reduced-density amorphous InGaZnO4 (ρ = 5.53 g cm⁻³), O atom (bonded to 2 In and 1 Ga; 3.34 Å from the defect) at an O vacancy holding two H (charge +2; as one H on metal and a hydroxyl; the missing O was bonded to 1 In and 2 Ga; nearest metals Ga at 1.7 Å, In at 2.2 Å, Ga at 2.5 Å, Zn at 3.0 Å and Ga at 3.5 Å) by HSE06 on r2SCAN geometries (remark: such values missed their lab check; a learned potential made the glass) → electric quadrupole coupling constant C_Q of the O-17 nucleus 4.64 MHz